First-principles data

Q: What does DFT-HSE06 give for SnPb₃S₄ (space group C2/m, No. 12) (C2/m-ordered, unlike-pair fraction 46%)?
A: The ΔE relative to the C2/m ordered structure (42% unlike pairs) is 0.223 meV per atom.